Simulation summary

orthorhombic NaLiN2 [Pnma] by r²SCAN => volume per atom 11 Å^3/atom